Calculated properties

r2SCAN predicts that RuO2 in P42/mnm (rutile-type structure, in shear on (110) along [001], other stresses relaxed) (remark: run without spin, though a magnetic state lies lower at the highest stress; past the peak, where the crystal may have given way; past the first instability in r2SCAN) has a separation of the ruthenium–oxygen neighbours most extended by the load when sheared to 29.3% strain of 2.096 Å. r2SCAN-D4/SMD//B3LYP-D4 with no outer waters predicts that the aqueous conversion of [Zr(C6H10NO4)(OH)(H2O)2] (capped octahedral, singlet, ligand bound by 2 alcohol O, 1 amine N and 1 carboxyl O) to [Zr(C6H11NO4)(OH)2(H2O)] (pentagonal bipyramidal, singlet, ligand bound by 1 alcohol O, 1 alcohol OH, 1 amine N and 1 carboxyl O, protonated at coordinated alcohol O) (balanced by liquid water; ligand, in any protonation state: bicinate) (remark: not checked against measurements) has a ΔG° at 25 °C of 0.7 kJ/mol. rev-vdW-DF2 predicts that the band of the rock of NH2 bonded to Hf (one mode per cell) at the reacting site after the step N-HfCl2(NH2)* + NH3 → N-HfCl(NH2)2* + HCl (earlier: HfCl4 binds at N-H and loses Cl as HCl, then NH3 replaces the grafted group's Cl with NH2, releasing HCl) on β-Si3N4(0001) covered with NH2 (6.0 nm⁻²) and NH (6.0 nm⁻²) (1.5 nm² cell) (remark: not checked against measurements; the product may have lower forms; less sure, as it couples to atoms that were held) has an infrared intensity I⊥ (per cell, field perpendicular to the surface plane) of 4.7 km/mol. HSE06 gives the sulfur-barium pair (SO–BaHf) in monoclinic hafnia (charge +1, spin 1/2, on the O site with 3 Hf at a mean 2.08 Å, about C1 symmetry, nucleus: O with 4 Hf at 2.12 to 2.29 Å and 1 O at 2.44 Å, 2.78 Å from the atom with the most spin) (remark: this charge is never the stable one) a principal component of A(¹⁷O) with the smallest absolute value of -1.77 MHz, a ¹⁷O A-tensor eigenvalue of intermediate magnitude of -1.90 MHz, a largest-magnitude principal value of the ¹⁷O hyperfine tensor of -8.39 MHz and a core-polarization contribution to the ¹⁷O isotropic hyperfine coupling constant of 1.53 MHz. optB86b-vdW on r2SCAN geometries gives a niobium interstitial (Nb_i) in ruthenium monosilicide in No. 221 (remark: not checked against measurements; it pushes an atom of Si off its site) a solution energy of Nb relative to bulk Nb of 6.48 eV. HSE06 (relaxed in HSE06) predicts that interstitial oxygen in amorphous indium gallium zinc oxide (In:Ga:Zn = 3:2:1) (at a site where it rests at charge 0 as a peroxide ion, with O bonded to In at 2.11 Å, In at 2.34 Å, In at 2.56 Å, and O bonded to In at 2.17 Å, In at 2.26 Å, In at 2.31 Å, Fermi level at the conduction band minimum, against ½O2) (remark: a learned potential made the glass; not checked against measurements, and a related check on crystals missed; one site in one model; includes a lasting rearrangement of the glass) has an E^f (q = -1) of 0.35 eV. r2SCAN predicts that arsenic substituting for phosphorus (AsP) in ordered In0.5Al0.5P in No. 115 has a net atomic charge of As from Bader analysis, defect charge state 0 of -1.48 e. transition-state theory with Eckart tunneling on ωB97M-V//ωB97X-D3(BJ) (ωB97X-V for some structures) predicts that the gas-phase oxidative addition Ru(cymene) + H2S → RuH(cymene)(SH) (cymene: p-cymene) (remark: this method missed its lab check on rates; in ωB97M-V at 300 °C it's limited by collisions, so only an upper bound; needs a change of spin, so may be far slower; overstated, as the saddle lies below the reactants; may be far slower at low pressure) has a log10 reaction probability per collision (100 °C, triplet channel, high-pressure limit) of 0.0, a log10 reaction probability per collision (200 °C, triplet channel, high-pressure limit) of 0.0, a log10 reaction probability per collision (300 °C, triplet channel, high-pressure limit) of 0.0 and a log10 reaction probability per collision (400 °C, triplet channel, high-pressure limit) of 0.0. CCSD(T)//ωB97X-D3(BJ) predicts that the gas-phase electron-impact dissociative ionization MoO2Cl2(AsH3) + e⁻ → AsH3⁺ + MoO2Cl2 + 2e⁻ (remark: not checked against measurements; some of this molecule's thresholds have a large triples correction) has a 0 K thermochemical limit for the reaction of 9.78 eV. r2SCAN+rVV10 gives initially clean NiSi(010) (Pnma setting, b the shortest axis) after adsorption of 0.9 O/nm² (1.13 nm² cell) (remark: a rebuilt layer, which a real surface needn't reach; the starting surface has a lower form) a mean QTAIM (Bader) atomic charge in the starting surface, surface Si subsequently bonded to 1 added O of 0.30 e, a post-modification mean Bader charge of surface Si bound to 1 added O of 1.17 e, a ⟨d(Si–Ni)⟩ of the intact back bonds before modification for surface Si bonded to 1 of the added O atoms of 2.386 Å and a post-modification average Si–Ni back-bond distance (unbroken bonds) at surface Si sites with 1 added O of 2.323 Å. optB86b-vdW gives an antiparallel bilayer of H-WTe2 on HfS2 in AbC CbC stacking (sites lettered from the bottom, anions in capitals, strained to a common lattice) (remark: not checked against measurements; rough, as the gap is nearly or fully closed; sensitive to the choice of valence shells) an energy relative to AbC AcA stacking of 84.33 meV per unit cell and an interlayer distance between facing atomic planes of 3.758 Å. DD-r2SCAN gives the nitrogen-magnesium pair (NO–MgAl) in theta-aluminum oxide (in its lowest form at each charge) (remark: not checked against measurements) a defect relaxation volume for q = 0 of 8.1 Å³, a strain derivative of the formation energy in charge state 0 under tensile biaxial strain in the (001) plane of -354 meV/% and a ∂E_form/∂ε for [100] uniaxial loading with free lateral relaxation, tensile strain positive, charge 0 of -165 meV/%. PBEsol on HSE06 geometries gives the zirconium-lithium pair (ZrGa–LiGa) in beta-gallium(III) oxide in No. 12 (charge +1, spin 1, on the Ga site with 4 O at a mean 1.84 Å and the Ga site with 6 O at a mean 2.00 Å, about C1 symmetry, nucleus: Zr with 6 O at 2.03 to 2.17 Å, part of the defect, 4.85 Å from the atom with the most spin) (remark: the isotropic part is numerically unsure by about 3 MHz; the isotropic part lacks core polarization) a ⁹¹Zr Fermi contact term A_iso of 0.07 MHz. PBEsol gives the band of the Ge-B stretch of BH2 bonded to two Ge (mixed with the skeletal bend at GeH bonded to B and two Ge; the higher in wavenumber of 2 such; one mode per cell) at the reacting site after the step BH3(g) → BH2* + H* (at the two atoms of one dimer (bare Ge and bare Ge)) on clean Ge(001)-2×1 (2.6 nm² cell) (remark: not checked against measurements; other bonds also changed, which the equation doesn't show; the product may have lower forms) an infrared intensity I⊥ (per cell, field perpendicular to the surface plane) of 0.9 km/mol. r2SCAN predicts that an In atom (neighbours O at 2.02, 2.11, 2.20, 2.26 and 2.28 Å; nearest metal Zn at 2.96 Å; 2.24 Å from the defect) at an O vacancy with one H 2.1 Å away (charge 0; as H on metal; the missing O was bonded to 1 In, 1 Ga and 2 Zn; the metals nearest to the vacant site are Zn at 1.6 Å, Zn at 1.9 Å, In at 2.2 Å, Ga at 3.0 Å and Ga at 3.5 Å) in amorphous In-Ga-Zn oxide (In:Ga:Zn = 1:1:2) (remark: a learned potential made the glass; it may ionize in a larger cell; this form is never the stable one in HSE06) has a local s spin magnetization inside the PAW sphere of 0.007 electrons, a np↑ − np↓ within the atomic PAW sphere of 0.010 electrons and a net spin of d character in the atom's projector augmented-wave sphere of 0.007 electrons. DD-r2SCAN gives chlorine substituting for oxygen (ClO) in monoclinic zirconium dioxide (on the O site with 3 Zr neighbours at a mean 2.09 Å, net spin 0 μB at charge +3 and 1 μB at charge +2, in a metastable form at charge +2) (remark: it has rearranged away from the named sites; the same atoms are lower as another defect; one charge is never the lowest (negative U); the host also self-traps holes; such values missed their lab check) a vertical photoionization energy for hole emission from charge state +3 of 4.57 eV. PBE0-D3(BJ)//ωB97X-D3(BJ) gives the reactant complex (RC) of the protolysis Ir(NH2)F5(g) + NH3(g) → Ir(NH2)2F4(g) + HF(g) (quartet) (remark: not checked against measurements; strong spin-orbit coupling is left out) an enthalpy relative to the separated reactants at 298 K of -34.6 kJ/mol. r2SCAN+rVV10 predicts that a coherent, periodic (111) multilayer of perovskite-phase BaTiO3 and BaSnO3 (3 and 1 cation planes in turn, stress-free, space group C2) (remark: not checked against measurements) has an effective coordination number of Ti of 5.7, a maximum atomic displacement of Ti relative to its ideal position of 0.12 Å, an average Sn–ligand bond length of 2.067 Å, a shortest nearest-neighbour bond length at Sn sites of 2.052 Å, an effective coordination number of Sn of 6 and a maximum atomic displacement of Sn relative to its ideal position of 0.05 Å. PBE0-D3(BJ)//ωB97X-D3(BJ) predicts that the gas-phase dissociative ionization e⁻ + Sb(OH)(OiPr)2 → Sb(OH)(OiPr)⁺ + OiPr + 2 e⁻ (remark: not checked against measurements) has a 0 K thermochemical limit for the reaction of 10.23 eV. PBEsol on rescaled r2SCAN geometries predicts that cleavage on the (111) plane of indium antimonide in No. 216 (cut between atomic planes 2.84 Å apart, with In outermost on one side and Sb on the other) (remark: not checked against measurements; may depend on the slab's thickness) has an unrelaxed cleavage energy (total for both faces) of 1.598 J/m^2. RPBE + harmonic transition-state theory on rescaled r2SCAN geometries and vibrations predicts that I migration by the interstitial mechanism in CoSi in P213 (at rest I takes a site of Si and pushes that atom out, under 1 bar each of HI and H2, as if the solution stayed dilute and no compound formed) (remark: not checked against measurements; the small cell strains the interstitial, raising its energy; the small cell strains the saddle, raising its energy; one saddle of the network is mostly a move of host atoms, with an assumed prefactor) has a log₁₀[Φ/(atoms m⁻¹ s⁻¹)] at 100 °C of -168.9, a log₁₀[Φ/(atoms m⁻¹ s⁻¹)] at 400 °C of -86.7 and a log₁₀[Φ/(atoms m⁻¹ s⁻¹)] at 800 °C of -48.5. HSE06 on r2SCAN geometries gives a Ga atom (bonded to 4 O; to 5 O without the defect; 2.40 Å from the defect) at an O vacancy (charge 0; the missing O was bonded to 4 Ga; nearest metals Ga at 1.9 Å, Ga at 1.9 Å, Ga at 2.4 Å, Ga at 2.8 Å and Ga at 3.1 Å) in amorphous InGaO_x (In/Ga = 1/5) (remark: such values missed their lab check; a learned potential made the glass; includes a lasting rearrangement of the glass) a nuclear quadrupole coupling constant C_Q of ⁷¹Ga of -15.7 MHz. HSE06 gives the oxygen-hafnium pair (O_i–Hf_Y) in C-type yttria (in its lowest form at each charge) (remark: not checked against measurements) a relaxation volume in charge state -1 with the Fermi level at the valence band maximum of 0.3 Å³, a relaxation volume in charge state -1 with the Fermi level at the conduction band minimum of -4.3 Å³, a lowest (most negative or least positive) strain derivative of the formation energy among defect orientations, (001) biaxial tension, charge state -1, Fermi level at the valence band maximum of -8 meV/%, a (dE_f/dε_∥)_max over orientations, (001) biaxial strain, tension positive, q = -1, EF = E_VBM of 0 meV/%, a strain derivative of the defect formation energy for uniaxial stress along [110] (tensile strain positive), charge state -1, EF at the VBM, minimum over defect orientations of -25 meV/% and a maximum strain derivative of the defect formation energy over orientations, uniaxial tension along [110], charge state -1, Fermi level at the VBM of 25 meV/%. ωB97X-D3(BJ) predicts that the metathesis reaction Ti(CH3)Cl3 + SiH(CH3)3 → TiHCl3 + Si(CH3)4 in the gas phase has a Ti–H internuclear separation for the new bond in the first-listed product of 1.65 Å, a Mayer bond index for the Ti-H bond formed in the first product of 0.97, a Hirshfeld charge of Ti in the first product of 0.44 e, a r(Si–C) for the bond formed in the second product of 1.88 Å, a MBO of the newly formed Si–C bond in product 2 of 1.12 and a Hirshfeld partial charge q(Si) in the second product of 0.39 e.